Computed values

## hexagonal GaSr$_6$N$_5$ (P6$_3$/mcm)
r2SCAN results
Fröhlich coupling constant α$_h$: 3.1
electron Fröhlich coupling constant: 1.1

## tetragonal GaZn$_2$AgSe$_4$ (I$\bar{4}$2m)
r2SCAN results
1D u$_{rms}$(Ag) at 0 K: 0.052 Å
1D u$_{rms}$(Zn) at 0 K: 0.050 Å
1D u$_{rms}$(Ga) at 0 K: 0.044 Å
1D u$_{rms}$(Se) at 0 K: 0.043 Å

## orthorhombic Ba$_5$As$_2$OS (Cmc2$_1$), conduction-band electrons
r2SCAN + spin-orbit coupling results
remark: The undoped crystal's own electrons and holes change the coefficient by 10 μV/K or more up to 10¹⁸ per cm³ at 900 K, and the second set's often at heavier doping and lower temperature too. Those values hang on the gap, and on giving electrons and holes the same relaxation time. r2SCAN usually makes a gap too narrow. HSE06 gives these bands a gap of 1.12 eV
peak relaxation-time-normalized power factor at room temperature: 4.2 ×10¹⁰ W/(m K² s)
peak relaxation-time-normalized power factor at 600 K: 10 ×10¹⁰ W/(m K² s)
peak relaxation-time-normalized power factor at 900 K: 15 ×10¹⁰ W/(m K² s)

## Na2Pd(SeO4)2 (P-1)
r2SCAN results
ε$_s$: 5.2